Calculated properties

## LiLaC2N4 (P21/m), (001) facet
r²SCAN+rVV10 results
E_surf: 0.6 J/m^2

## Co2FeSc (R-3m), (0001) facet
r2SCAN meta-GGA results
E_surf: 2.3 J/m^2

## Heusler Zn2AuAg, (111) facet
r2SCAN meta-GGA results
E_surf: 1.0 J/m^2

## ordered Bi2Se1.5S1.5 (Pmc21), (010) facet
r²SCAN+D4 results
E_surf: 0.4 J/m^2

## Al24Ga7BiN32 (Cm), (100) facet
r2SCAN meta-GGA results
E_surf: 1.9 J/m^2

## AlB2-type VB2 (P6/mmm), (10-11) surface
r2SCAN meta-GGA results
E_surf: 2.1 J/m^2

## Rb2MoO4 (rubidium molybdate) (Pnma), (013) facet
r2SCAN meta-GGA results
E_surf: 0.3 J/m^2

## Pd5InAl2 (Cmmm), (131) surface
r2SCAN meta-GGA results
E_surf: 1.4 J/m^2

## HgCu2GeTe2S2 (Fmm2), (001) facet
r2SCAN meta-GGA results
E_surf: 0.3 J/m^2

## Nb2Ni3Si (P63/mmc), (20-21) surface
r2SCAN meta-GGA results
E_surf: 2.6 J/m^2

## Hg4Se3S (Pmn21), (120) surface
r²SCAN+rVV10 results
remark: perhaps lowered by a distortion
E_surf: 0.2 J/m^2

## NaAu2Al2 (P4/nmm), (201) surface
r2SCAN meta-GGA results
E_surf: 0.8 J/m^2

## As4Te4 (P21/c), (010) facet
r²SCAN+rVV10 results
E_surf: 0.2 J/m^2

## Ru4Co3 (R-3m), (10-14) facet
r2SCAN meta-GGA results
E_surf: 2.6 J/m^2

## MnHf3N (Cmcm), (001) facet
r2SCAN meta-GGA results
E_surf: 1.9 J/m^2

## ordered ZnSiSb1.5P0.5 (C2), (111) facet
r2SCAN meta-GGA results
E_surf: 0.7 J/m^2

## orthorhombic platinum silicide, (101) facet
r2SCAN meta-GGA results
E_surf: 1.4 J/m^2

## CuBi2KS4 (Cmc21), (001) facet
r2SCAN meta-GGA results
E_surf: 0.3 J/m^2

## CoLa16O16Se3S8 (Cm), (20-1) facet
r2SCAN meta-GGA results
remark: may be polar
E_surf: 0.7 J/m^2

## Al2Ba3Ge3 (Pnma), (201) facet
r2SCAN meta-GGA results
remark: perhaps lowered by a distortion
E_surf: 0.6 J/m^2

## Ba2AsS3I (Pnma), (101) facet
r²SCAN+rVV10 results
E_surf: 0.4 J/m^2

## NiSc2Si3 (Fmmm), (113) facet, no spin
r2SCAN meta-GGA results
E_surf: 1.5 J/m^2

## klockmannite CuSe (P63/mmc), (21-30) surface
r2SCAN meta-GGA results
E_surf: 0.3 J/m^2

## Hf2Mn3Ni (R-3m), (02-21) surface
r2SCAN meta-GGA results
E_surf: 2.1 J/m^2

## GaCu2Ba (R-3m), (0001) facet
r2SCAN meta-GGA results
E_surf: 0.8 J/m^2

## spinel Sc2ZnS4, (310) facet
r2SCAN meta-GGA results
E_surf: 0.8 J/m^2

## AgHgBr3 (C2/m), (13-1) surface
r²SCAN+D4 results
remark: perhaps lowered by a distortion
E_surf: 0.2 J/m^2

## Pb2GeO4 (lead orthogermanate) (P42/mbc), (100) facet
r²SCAN+rVV10 results
E_surf: 0.5 J/m^2

## GeSb2Te4 (GST124) (R3m), (10-17) facet
r²SCAN+D4 results
remark: may be polar
E_surf: 0.4 J/m^2

## K2C2O4 (potassium oxalate) (Pbam), (101) facet
r²SCAN+rVV10 results
E_surf: 0.4 J/m^2

## La3AuO (Pnma), (001) surface
r2SCAN meta-GGA results
E_surf: 1.0 J/m^2

## Ga4MnLi3 (I4/mmm), (100) facet
r2SCAN meta-GGA results
E_surf: 0.6 J/m^2